Mn2Co2NiGeSb (No. 31) by r2SCAN meta-GGA => largest site-resolved magnetic moment 3.70 μ_B, spontaneous magnetization 1.11 T, magnitude of the spin polarization at the Fermi level 38 %, energetic preference for ferromagnetism over the lowest-lying alternative ordering 15 meV per magnetic atom
Cs2Li2CoO4 (No. 2) by r2SCAN+U => largest site-resolved magnetic moment 2.95 μ_B, spontaneous magnetization 0.00 T, energetic preference for ferromagnetism over the lowest-lying alternative ordering -6 meV per magnetic atom
CuMn2O4 (Imma) by r2SCAN+U => largest site-resolved magnetic moment 3.49 μ_B, magnitude of the spin polarization at the Fermi level 100 %, energetic preference for ferromagnetism over the lowest-lying alternative ordering 20.6 meV per magnetic atom
Ag2Ru2O7 (No. 227) by r2SCAN meta-GGA => largest site-resolved magnetic moment 1.16 μ_B, spontaneous magnetization 0.15 T, magnitude of the spin polarization at the Fermi level 12 %, energetic preference for ferromagnetism over the lowest-lying alternative ordering -24 meV per magnetic atom
Pt2MnAl (No. 123) by r2SCAN meta-GGA => largest site-resolved magnetic moment 3.97 μ_B, spontaneous magnetization 0.00 T, magnitude of the spin polarization at the Fermi level 0.00 %, energetic preference for ferromagnetism over the lowest-lying alternative ordering -131 meV per magnetic atom
MnMo2O4 (No. 227) by r2SCAN+U (remark: the magnetic order is undecided) => largest site-resolved magnetic moment 4.08 μ_B, spontaneous magnetization 0.00 T, energetic preference for ferromagnetism over the lowest-lying alternative ordering -138 meV per magnetic atom
CrTiO4 (No. 65) by r2SCAN meta-GGA => largest site-resolved magnetic moment 1.84 μ_B, spontaneous magnetization 0.39 T, magnitude of the spin polarization at the Fermi level 100 %, energetic preference for ferromagnetism over the lowest-lying alternative ordering 24 meV per magnetic atom
LaCeSn6 (No. 225) by r2SCAN meta-GGA => largest site-resolved magnetic moment 0.97 μ_B, spontaneous magnetization 0.06 T, magnitude of the spin polarization at the Fermi level 3 %, energetic preference for ferromagnetism over the lowest-lying alternative ordering 19 meV per magnetic atom
BaLa2MnO5 (No. 140) by r2SCAN+U => largest site-resolved magnetic moment 3.88 μ_B, spontaneous magnetization 0.00 T, energetic preference for ferromagnetism over the lowest-lying alternative ordering -12 meV per magnetic atom
TiWTe4 (Pmn21) by r2SCAN+rVV10 (remark: the magnetic order is undecided) => largest site-resolved magnetic moment 0.24 μ_B, spontaneous magnetization 0.00 T, magnitude of the spin polarization at the Fermi level 0.00 %, energetic preference for ferromagnetism over the lowest-lying alternative ordering -3 meV per magnetic atom
CaMn2O4 (No. 70) by r2SCAN+U => largest site-resolved magnetic moment 3.30 μ_B, spontaneous magnetization 0.00 T, energetic preference for ferromagnetism over the lowest-lying alternative ordering -52.4 meV per magnetic atom [measured: CaMn2O4 (orthorhombic, Pbcm): ordered moment = 3.6 μB (for Mn, 4.2 K)]
ThU3C4 (No. 65) by r2SCAN meta-GGA (remark: the magnetic order is undecided) => largest site-resolved magnetic moment 1.46 μ_B, spontaneous magnetization 0.01 T, magnitude of the spin polarization at the Fermi level 21 %